Computed values

CeBeN2 in I-42d / r2SCAN meta-GGA / net magnetization: 0.00 μ_B/atom
Rb₂NiC₂ in P-3m1 / r2SCAN+rVV10 / D_calc: 3.48 g/cm³ / energy above the convex hull of competing phases: 124 meV per atom / E_coh: 4.30 eV/atom
PrCdSb2 in P4/nmm / r2SCAN+rVV10 / average volume per atom: 27.2 A^3/atom
Ni₂SiSe in P-6m2 / DFT (PBE) / shear modulus μ: 51 GPa / Young's modulus: 135 GPa
Na₂ReCl₆ in P-31m / r2SCAN+rVV10 / formation enthalpy: -1.48 eV/atom
CaAuSb in P63/mmc / r2SCAN meta-GGA / D_calc: 7.74 g/cm³ / energy above the convex hull of competing phases: 7 meV per atom / total density of states (TDOS) at EF: 0.04 per eV per atom
BaZn₂N₂ in I4₁/amd / r2SCAN meta-GGA / D_calc: 5.37 g/cm³ / energy above the convex hull of competing phases: 57 meV per atom / E_coh: 3.29 eV/atom
RbNiFeF₆ in Imma / r2SCAN+U / formation enthalpy: -2.65 eV/atom
Gd₃O₄ in C2/m / DFT (PBE) / D_calc: 7.93 g/cm³ / energy above the convex hull of competing phases: 54 meV per atom / E_coh: 6.61 eV/atom
Gd2MgCu in Fm-3m / DFT (PBE) / D_calc: 6.74 g/cm³ / energy above the convex hull of competing phases: 105 meV per atom / E_coh: 3.17 eV/atom / total density of states (TDOS) at EF: 0.98 per eV per atom
Ca₆Ni₂₃ in Fm-3m, double counting: fixed, kelvin: 600 / PBEsol+DMFT at 600 K with a fixed double counting, paramagnetic / band gap of the paramagnetic state from DMFT: 0.0 eV / DMFT mass enhancement: 1.9 / Sommerfeld coefficient γ per formula unit from DMFT: 172.6 mJ/(mol K²) / maximum persistent local magnetic moment along one axis in the paramagnetic state (DMFT): 0.3 μ_B / largest instantaneous local magnetic moment along one axis from DMFT: 1.03 μ_B
cesium orthovanadate in Pmn2₁ / DFT (PBE) / net magnetization: 0.00 μ_B/atom